First-principles data

When Ga₅PtSc₃ (space group P6̄2m) is calculated with PET-OMat-S (machine-learned potential), the formation energy per atom is -0.77 eV per atom.
We ran optB86b-vdW on AlAgSeS (space group I2₁2₁2₁) and found that its formation energy per atom is -0.73 eV per atom.
When Ca₄SiGeO₈ (space group Cmmm) is calculated with PBEsol, the formation energy per atom is -2.78 eV per atom.
When Na₈Rb₂Cs₂As₃P (space group Fmm2) is calculated with rMS-RPBEl (remark: doubtful: it includes the strain energy of another functional's geometry), the formation energy per atom is -0.32 eV per atom.
We ran mBEEF on wolframite-type ScNbO4 (space group P2/c) (remark: doubtful: it includes the strain energy of another functional's geometry) and found that its formation energy per atom is -3.38 eV per atom.
When Cd₂Na₂Rb₂TeSe₃ (space group Pm) is calculated with SevenNet-0 (machine-learned potential), the formation energy per atom is -0.94 eV per atom.
We ran MACE-MPA-0 (machine-learned potential) on Mn₃Hf₂Ge₄ (space group Fmmm) and found that its formation energy per atom is -0.38 eV per atom.
When Al₅InN₃As₃ (space group Cm) is calculated with r2SCAN+SOC (remark: doubtful: it includes the strain energy of another functional's geometry), the formation energy per atom is -0.59 eV per atom.
When Nb₄Mo₃TaHf₄ (space group I4mm) is calculated with PET-OMat-S (machine-learned potential), the formation energy per atom is 0.00 eV per atom.
When Zn₃Cd₃S₂Te₃Se (space group Pm) is calculated with PET-OMAD-S (machine-learned potential), the formation energy per atom is -0.49 eV per atom.
We ran vdW-DF2 on YSeF (space group P6₃/mmc) (remark: doubtful: it includes the strain energy of another functional's geometry) and found that its formation energy per atom is -2.99 eV per atom.
We ran r2SCAN+D3(BJ)-ATM on MoBaSbO₆ (space group P312) and found that its formation energy per atom is -2.22 eV per atom.
When HgCd₃Se₄ (space group Pmn2₁) is calculated with LDA (remark: doubtful: it includes the strain energy of another functional's geometry), the formation energy per atom is -0.42 eV per atom.
We ran PBEsol on BiIn₂NaI₆ (space group R3) and found that its formation energy per atom is -0.75 eV per atom.
When In₂Pd₄SnSbBi₂ (space group Cm) is calculated with PET-OMat-S (machine-learned potential), the formation energy per atom is -0.33 eV per atom.
When BiSnAu₂In (space group C2/m) is calculated with HSE06 (remark: doubtful: it includes the strain energy of another functional's geometry), the formation energy per atom is -0.09 eV per atom.
When Ni₄Pt₃Fe₂ (space group C2/m) is calculated with r2SCAN, the formation energy per atom is -0.20 eV per atom.
We ran r2SCAN on Pt₃PdFe (space group Cm) and found that its formation energy per atom is -0.19 eV per atom.
We ran MACE-MPA-0 (machine-learned potential) on YBi3C6N12 (space group R3) and found that its formation energy per atom is -0.15 eV per atom.
When ilmenite-type ZnGeO₃ (space group R3̄) is calculated with HSE06, the formation energy per atom is -1.68 eV per atom.
We ran HSE06 on Cs2RbAsF6 (space group Fm-3m) and found that its formation energy per atom is -2.55 eV per atom.
We ran vdW-DF-cx on Nb₂Si (space group I4/mcm) (remark: doubtful: it includes the strain energy of another functional's geometry) and found that its formation energy per atom is -0.59 eV per atom.
When HMgOF (space group Pmn2₁) is calculated with PBEsol+D3 (remark: doubtful: it includes the strain energy of another functional's geometry), the formation energy per atom is -2.51 eV per atom.
When PdZr₂Si₂ (space group Immm) is calculated with SevenNet-0 (machine-learned potential), the formation energy per atom is -0.94 eV per atom.